Simulation summary

* Au5Ag3Hf4 [I4mm, no. 107]: r2SCAN calculated band gap 0.0 eV
* MnRb2Br4 [Fmmm, no. 69], under uniaxial strain of +2% in the [001] direction: HSE06 calculated band gap 4.5 eV
* TlIBr6 [P-1, no. 2], constrained to the KIBr6 lattice: RS-DDH calculated band gap 2.9 eV
* Sn2Ge2Pb3 [R3m, no. 160]: r2SCAN calculated band gap 0.0 eV